First-principles data

trigonal ordered HgBeSe0.5Te1.5 (space group P3m1)
functional: r²SCAN
remark: doubtful: the gap is so narrow that the bands may be crossed or inverted
calculated min. direct gap: 0.057 eV

monoclinic Gd2Ti2O7 (space group C2/m)
functional: rigid-ion Morse (force field)
isotropic shear modulus μ (Hill approximation): 41.51 GPa
VRH Young's modulus: 109.1 GPa
νH: 0.315
polycrystalline longitudinal sound velocity: 5.472 km s⁻¹
polycrystalline shear wave velocity: 2.846 km s⁻¹
Debye temperature from elastic wave velocities: 381.3 K

triclinic C8H9N3O2Se2 (space group P-1)
functional: HSE06+D3(BJ)
calculated min. direct gap: 3.312 eV
isotropic shear modulus μ (Hill approximation): 5.40 GPa
VRH Young's modulus: 14.19 GPa
νH: 0.314

tetragonal Hf4Mn2Ir4NiPtAl4 (space group I-42m)
functional: r²SCAN
average DOS within approximately ±0.4 eV of the Fermi level: 0.400 states/eV per atom